PNO [I212121], +1% biaxial strain in the (010) plane by GGA-PBEsol -> minimum optical phonon frequency ω_min at the Γ point (imaginary modes negative) 205.9 1/cm, average κ_L at 300 K 45.35 W m-1 K-1, Tr(κ_L)/3 at 300 K with zero isotopic mass variance 45.40 W m-1 K-1
AlBGa2P4 [R3m], -2.25% biaxial strain in the (11-20) plane, other dimensions held by r²SCAN (remark: doubtful) -> static dielectric constant κ 10.4